Simulation summary

[r²SCAN] Mn2CrSbO6 (space group #146): K0 = 166 GPa
[r²SCAN] MgZn4Te5 (space group #82): K0 = 47 GPa
[r²SCAN+rVV10] Cd2SnSe4 (space group I-4): K0 = 35 GPa
[r²SCAN+U] cubic hafnium pyrovanadate (space group #205): K0 = 78 GPa
[r²SCAN+rVV10] Y6Se2S3 (space group #166): K0 = 83 GPa
[r²SCAN+rVV10] BiGeTe3 (space group #160): K0 = 34 GPa
[r²SCAN] MgZr2O5 (space group #63): K0 = 154 GPa
[r²SCAN] La3AlO (space group #221): K0 = 71 GPa